the reaction Ru(PF3)5* → Ru(PF3)4* + PF3* on Ru(0001) precovered with 2.5 I per nm², 1.59 nm² cell | RPBE//rev-vdW-DF2 (remark: the layer has a lower arrangement that the search missed; the search may have missed a lower arrangement of the layer; the saddle is mainly another motion than the bond's breaking; a reactant or product has no intact minimum; the clean surface's value is doubtful; further bonds break past the saddle) | energy of the transition state less that on the clean surface, both relative to the gas 0.11 eV
α-quartz SiO2 [P3_221], defect pair of an As-on-Si substitution and a P-on-Si substitution, charge +1, spin 1/2, about C1 symmetry, nucleus: P with 4 O at 1.52 to 1.54 Å, part of the defect, 3.14 Å from the atom with the most spin | DD-PBE0 on HSE06 geometries (remark: this charge is never the stable one) | net spin on the atom (in its Voronoi cell) 0.006 electrons
InAs [F-43m], Ge_As at the (111) intrinsic stacking fault, charge q = -1, vs. the same site in the bulk on the polar fault's lower-energy side | HSE06 on r2SCAN geometries (VASP) (remark: not checked against measurements; uncertain by about 0.005 eV from the potential step across the fault) | site energy (0.4 Å from the fault's middle towards the anion face, in hexagonal stacking) 0.029 eV | site energy (3.1 Å from the fault's middle towards the cation face, in hexagonal stacking) 0.036 eV | site energy (4.0 Å from the fault's middle towards the anion face, in cubic stacking) 0.007 eV
gaseous ZnMe(CH2tBu)⁺, doublet, cation of: methyl(neopentyl)zinc | ωB97X-D3(BJ) | shortest Zn-C distance (center to ligand) 1.952 Å | longest Zn-C distance (center to ligand) 2.137 Å | C-Zn-C angle 175 degrees
otherwise H-covered 4H-SiC(11-20), reaction SiH2Cl2(g) → SiH2Cl* + Cl* (dissociative adsorption; SiH2Cl goes to the C atom and Cl to the Si atom) at two bonded surface atoms (bare Si and bare C), 1.07 nm² supercell | rev-vdW-DF2//r2SCAN+rVV10 (remark: not checked against measurements) | adsorption energy before reaction (negative if bound) -0.46 eV | reaction energy (from the separated reactants to the product) -2.26 eV
the aqueous oxidation of the Si-Si bond of Si(SiH3)2(OH)-SiH3 (a cluster model of silicon) by H2O2, 1 further explicit water, etchant at 1 mol/L, an alternative to the lowest path found, one-step oxidation | r2SCAN-D4/SMD//B3LYP-D4 (remark: this method missed its lab check) | Gibbs energy barrier at 25 °C (largest rise from the reactants or any minimum reached first) 72.0 kJ/mol
baddeleyite-type HfO2, defect pair of a La-on-Hf substitution and an interstitial H atom, spin-polarized, total moment 1 μB at charge state +1 and 0 μB at charge state 0, not the lowest-energy structure but a metastable one at charge state 0 | DD-r2SCAN (remark: the host also self-traps holes; from an extrapolated curve; such barriers missed their lab check, and real ones can be far lower) | classical capture barrier from the configuration-coordinate curves (hole capture at charge 0) 0.01 eV | Marcus capture barrier (hole capture at charge 0) 0.03 eV
Mo (110), bare, MoO2Br2 adsorbed on a full inhibitor layer of aniline (bound by aniline → C6H6N* + ½ H2; 2.6 per nm²), less one molecule per cell,, 1.54 nm² periodic slab, gas held at 10 Pa | transition-state theory on optB88-vdW//r2SCAN+rVV10 (remark: not checked against measurements; its electronic state is in doubt; with estimated vibrations) | log10 of the equilibrium fractional coverage by the intact molecule, ignoring reactions (400 °C) 0.0
S on Si sites at the (211) twin boundary in C11b WSi2, segregation site: most compressed Si, boundary area per solute atom = 0.85 nm² | r2SCAN (remark: not checked against measurements) | segregation energy from a substitutional site in bulk WSi2 (negative if bound) -1.05 eV
gaseous SF5, name: sulfur pentafluoride | ωB97X-D3(BJ) | shortest S-F distance (center to ligand) 1.549 Å | longest S-F distance (center to ligand) 1.608 Å | smallest F-S-F angle 90 degrees | largest F-S-F angle 177 degrees
reaction Ti(CH3CH(CH2)CH3)CpCl2* → Ti(CH3C(CH2)CH3)CpCl2* + H* on Al-terminated γ-TiAl(110) | optB88-vdW//rev-vdW-DF2 (remark: the same calculation in rev-vdW-DF2 missed its lab check; the barrier may be too low, as DFT didn't follow the whole path; the barrier may be far too high, as the path may not begin at the reactant's lowest pose) | activation barrier from the adsorbed reactant 0.90 eV
Si(NH2)2(OH)-OSiH3 + HF2⁻ reaction in water (Si–O cleavage, silicon oxynitride cluster model), 3 extra explicit H2O, [etchant] = 1 M, associative pathway | PBE0-D3(BJ)/SMD//B3LYP-D4 (remark: this method missed its lab check; probably overstates the barrier, as another protonated group would leave first) | Gibbs energy barrier at 25 °C (largest rise from the reactants or any minimum reached first) 75.1 kJ/mol | log10 of the Eyring rate per bond in s⁻¹ (25 °C, 1 mol/L of etchant) -0.4
Ti⁺ + Cl dissociation channel of isolated TiCl⁺ | ωB97M-V//ωB97X-D3(BJ) (remark: not checked against measurements; unsure, as CCSD(T) disagrees) | dissociation energy at 0 K 4.02 eV
amorphous InGaZnO4 quenched at 3 K/ps, Zn atom (with a share of the trapped electrons; neighbours O at 1.92, 2.09 and 2.11 Å; nearest metal Ga at 2.44 Å; 1.77 Å from the defect) at an O vacancy (charge 0; the missing O was bonded to 1 Ga and 2 Zn; nearest metals Ga at 1.4 Å, Zn at 1.8 Å, Zn at 1.9 Å, Ga at 2.9 Å and Ga at 3.0 Å) | HSE06 on r2SCAN geometries (remark: such values missed their lab check; a learned potential made the glass) | quadrupole coupling C_Q of ⁶⁷Zn -17.6 MHz | field-gradient asymmetry η 0.35
gaseous GaCl(NMe3), name: chloro(trimethylamine)gallium | ωB97M-V//ωB97X-D3(BJ) (remark: not checked against measurements; more diffuse functions might bind the anion more; the ion is at best metastable; a dipole-bound anion wouldn't show in this basis) | adiabatic electron affinity -0.13 eV
Ge(100)-(2×1) with 0.5 ML OH and 0.5 ML H (one of each on every dimer, OH all on one side of the row), band of the Ge-H stretch of GeH bonded to three Ge (3 modes per cell) at the reacting site after the step O-H* + HfCl4 → O-HfCl3* + HCl, 1.3 nm² surface cell | r2SCAN+rVV10 (remark: the product may have lower forms) | harmonic wavenumber (intensity-weighted mean) 2100 cm-1 | anharmonic wavenumber (Morse estimate) 2021 cm-1 | harmonic wavenumber with D in place of H 1495 cm-1
wurtzite-type AlN doped with hafnium on 4.17% of the cation sites and carbon on 4.17% of the anion sites, zero stress, single Al46Hf2C2N46 SQS, monodomain state | r2SCAN (remark: not checked against measurements) | elastic constant C11 391 GPa | elastic constant C12 144 GPa | elastic constant C13 108 GPa | elastic constant C33 353 GPa | elastic constant C44 123 GPa
copper impurity at the CSL Σ9 (114)[1-10] symmetric tilt boundary in fcc rhodium, solute concentration at the boundary of 1 atom/1.23 nm² | PBEsol (remark: the same calculation in r2SCAN missed its lab check) | segregation energy from a substitutional site in bulk Rh (negative if bound) (most stable site) -0.26 eV
the gas-phase dissociative ionization e⁻ + RuHCl → RuCl⁺ + H + 2 e⁻ | CCSD(T)//ωB97X-D3(BJ) (remark: not checked against measurements; a ground state's spin is unsure) | thermochemical threshold energy at 0 K 10.64 eV
bond cleavage in Mo(NH3)* yielding Mo(NH2)* and H* on the Mo/N-terminated (001) facet of β-phase Mo2N | rev-vdW-DF2 (remark: this method missed its lab check; the barrier may be too low, as DFT didn't follow the whole path) | activation barrier from the adsorbed reactant 0.80 eV
Si-O bond breaking by H3PO4(aq) in SiO2 modeled as a Si(OSiH3)3-OH cluster, 3 extra explicit H2O, [etchant] = 1 M, associative pathway | ωB97M-V/SMD//B3LYP-D4 (remark: this method missed its lab check) | Gibbs energy of the reactant complex relative to the separated reactants (25 °C) 22.8 kJ/mol | Gibbs energy of the first transition state relative to the separated reactants (Si-O forms, 25 °C) 56.5 kJ/mol | Gibbs energy of the first intermediate relative to the separated reactants (adduct, 25 °C) 52.5 kJ/mol | Gibbs energy of the second transition state relative to the separated reactants (H transfer, 25 °C) 69.3 kJ/mol | Gibbs energy of the second intermediate relative to the separated reactants (adduct, 25 °C) 57.9 kJ/mol | Gibbs energy of the third transition state relative to the separated reactants (Si-O breaks, 25 °C) 60.5 kJ/mol
Si (Fd-3m) with Bi on 1.85% of the Si sites (9.2×10²⁰ cm⁻³), periodic array of neutral dopants, at the undoped r2SCAN lattice, no spin-orbit coupling | r2SCAN (remark: not checked against measurements) | dopant scattering potential for electrons (rms matrix element times cell volume, between states 1.09 Å⁻¹ apart and 0.14 eV from the band edge) 48 eV Å³
(0001) surface of β-Si3N4 with 6.0 OH and 6.0 NH groups per square nanometre, tricarbonyl(trimethylenemethane)ruthenium adsorbed on a full inhibitor layer of bis(dimethylamino)dimethylsilane (bound by SiMe2(NMe2)2 + H* → SiC4H12N* + C2H7N; 2.0 per nm²), less one molecule per cell,, surface cell area 1.50 nm² | r2SCAN+rVV10 (remark: the slab has a lower form) | shortest distance from the molecule's Ru to the surface's H 2.76 Å | height of the precursor's Ru above the undisturbed layer's top heavy atom 0.7 Å | net Bader charge of the adsorbed molecule 0.02 e
gas-phase reaction NiI2 + H2 → NiHI + HI | CCSD(T)//PBE0-D3(BJ) (remark: not checked against measurements; the program warned about an electronic state; a large T1 diagnostic) | reaction enthalpy at 298 K 140.2 kJ/mol